Within r2SCAN, the (010) surface of lanthanum copper oxide (LaCuO3) (space group Ama2, #40) (6.3 Å film) is found to have a calculated direct band gap of 1.193 eV. Within r2SCAN, the (100) surface of strontium cobalt ruthenium germanide (SrCoRuGe2) (space group I-4m2, #119) (4.1 Å film) is found to have a mean nearest-neighbor separation of 2.541 angstrom, a film thickness (nucleus to nucleus) of 2.997 angstrom and a minimum interatomic distance of 2.411 angstrom. Within HSE06, Co-site Zn (Zn_Co) (4-fold site) in titanium cobalt germanide (Ti4Co7Ge6) (space group Im-3m, #229) (1 in 14) is found to have a density of states within about 0.4 eV of the Fermi energy of 0.353 states/eV per atom. copper tin sulfide (CuSnS3) (space group P21/m, #11) was studied in rev-vdW-DF2, where its avg. distance from Cu to its 4 NNs equals 2.323 angstrom. Within HSE06, Cu substituting for Au (8-fold site) in Ba3Au8Sn3 (space group C2/m) (12.5% Cu) is found to have a density of states within about 0.4 eV of the Fermi energy of 0.362 states/eV per atom. A neutral Zr vacancy in Sc4ZrCu5 (space group P4/mmm) (40-atom cell, from the pure elements) was studied in r2SCAN, where its formation energy equals 2.14 eV. Within HSE06, the (001) surface of Rb2CdCl2Br2 (space group I4/mmm, #139) (8.4 Å film) is found to have a mean nearest-neighbor separation of 2.906 angstrom, a film thickness (nucleus to nucleus) of 5.446 angstrom and a minimum interatomic distance of 2.648 angstrom. Within r2SCAN, Sc substituting for Bi in La2BiO2 (space group I4/mmm) (1 in 5) is found to have a density of states within about 0.4 eV of the Fermi energy of 0.200 states/eV per atom.